Q: What does PET-OMAD-S (machine-learned potential) give for VMo in Fd-3m?
A: The volume is 14 Å³/atom.

Task: estimate the DFT (r2SCAN) result for HfRhSi in Pnma.
Answer: volume 16 Å³/atom

Q: What does EAM (force field) give for ZrW4Mo5 in P4/mmm?
A: The volume is 17 Å³/atom.

Q: What does hybrid DFT (HSE06) give for ScLiSe2 in P-421m?
A: The volume is 21 Å³/atom.

Q: What does DFT (r2SCAN) give for Zr4InGeN2 in P-6m2?
A: The volume is 17 Å³/atom.

Task: estimate the HSE03 result for Al2Co2Ni2CuAg in Cmmm (remark: doubtful).
Answer: volume 13 Å³/atom

Q: What does DFT-PBEsol give for NaPSe3 in P-1?
A: The volume is 25 Å³/atom.

Task: estimate the DFT (LDA) result for RbK2ReO4 in I-4.
Answer: volume 18 Å³/atom